Task: estimate the r²SCAN+rVV10 result for K3Al11O18 in C2.
Answer: E_f -3.1 eV atom⁻¹

Task: estimate the GGA-PBEsol result for NaZr3O2N2 in R-3m.
Answer: E_f -2.3 eV atom⁻¹

Q: What does r²SCAN give for MgZrNb2Al3 in P-6m2?
A: The E_f is -0.3 eV atom⁻¹.

Task: estimate the r²SCAN+U result for V2Mo3O12 in C2/c.
Answer: E_f -2.1 eV atom⁻¹

Task: estimate the GGA-PBEsol result for UHf3C4 in Cmmm.
Answer: E_f -0.8 eV atom⁻¹

Task: estimate the r²SCAN+rVV10 result for In3AsSe3 in R3m.
Answer: E_f -0.6 eV atom⁻¹

Task: estimate the r²SCAN result for CsHf5Ta2N8 in P-6m2.
Answer: E_f -1.5 eV atom⁻¹

Task: estimate the r²SCAN+U result for K2LiCrF6 in Fm-3m.
Answer: E_f -3.2 eV atom⁻¹

Q: What does r²SCAN+rVV10 give for K2TcO3F3 in P3m1?
A: The E_f is -2.4 eV atom⁻¹.

Q: What does r²SCAN+rVV10 give for Zn(NH2)F in I212121?
A: The E_f is -1.1 eV atom⁻¹.

Task: estimate the r²SCAN result for NaBaCuSe2 in Fddd.
Answer: E_f -1.3 eV atom⁻¹

Q: What does r²SCAN give for ScAlO3 perovskite in Pnma?
A: The E_f is -3.6 eV atom⁻¹.

Q: What does r²SCAN+U+rVV10 give for Mn(TeO4)(TeO3) in P-3?
A: The E_f is -1.1 eV atom⁻¹.

Experimentally, Be2C (Fm-3m) has a formation enthalpy of -28 kcal/mol, or -0.405 eV/atom (298 K).
Q: What does r²SCAN give for antifluorite Be2C?
A: The E_f is -0.3 eV atom⁻¹.

Q: What does r²SCAN give for Dy3ThV4O12 in P21/m?
A: The E_f is -3.3 eV atom⁻¹.

Task: estimate the r²SCAN result for Mn2Co2Ni2SnGe in Amm2.
Answer: E_f -0.2 eV atom⁻¹

Task: estimate the r²SCAN result for Ta3NbC3P2 in P2/m.
Answer: E_f -0.6 eV atom⁻¹

Task: estimate the r²SCANh result for Li4Ta7TeO22 in R-3.
Answer: E_f -2.8 eV atom⁻¹

Task: estimate the r²SCAN result for ZnScInSnO6 in R3.
Answer: E_f -2.3 eV atom⁻¹

Q: What does r²SCAN give for TaWC2 in P63/mmc?
A: The E_f is -0.2 eV atom⁻¹.

Task: estimate the r²SCAN result for MgVO2 in P2/m.
Answer: E_f -2.6 eV atom⁻¹

Task: estimate the HSE result for Sr2Si3O8 in P21.
Answer: E_f -3.1 eV atom⁻¹

Q: What does GGA-PBEsol give for Sr7Sn10As12 in P2/m?
A: The E_f is -0.6 eV atom⁻¹.

Task: estimate the r²SCAN+rVV10 result for Cs12Cd6Te11 in Cm.
Answer: E_f -1.0 eV atom⁻¹

Task: estimate the r²SCAN result for IrBH in Pmmm.
Answer: E_f 0.1 eV atom⁻¹

Q: What does r²SCAN give for TaCo3 in P63/mmc?
A: The E_f is -0.1 eV atom⁻¹.

Task: estimate the r²SCAN result for MnAs3 in Im-3.
Answer: E_f -0.2 eV atom⁻¹

Q: What does r²SCAN give for BaCaSiO4 in P3?
A: The E_f is -3.3 eV atom⁻¹.

Q: What does r²SCAN give for AlSi23C23N in Cm?
A: The E_f is -0.3 eV atom⁻¹.

Q: What does r²SCAN+U give for Ba4Co3IO12 in Im-3?
A: The E_f is -1.9 eV atom⁻¹.

Q: What does r²SCANh give for Ag15CuB16O32 in P1?
A: The E_f is -1.6 eV atom⁻¹.

Q: What does r²SCAN give for Pt2Ge5 in C2/c?
A: The E_f is -0.2 eV atom⁻¹.